Task: estimate the r²SCAN result for the (110) surface of cementite (Fe3C) (Pnma).
Answer: E_vac − EF 4.48 eV

Task: estimate the r²SCAN result for the (110) facet of Mo3ZrB2C2 (No. 38).
Answer: E_vac − EF 4.08 eV

Task: estimate the r²SCAN result for the (230) facet of Cu4S3Br (No. 31).
Answer: E_vac − EF 5.92 eV

Task: estimate the r²SCAN result for the (010) facet of AlFe3Mn (No. 14) (another cut).
Answer: E_vac − EF 4.60 eV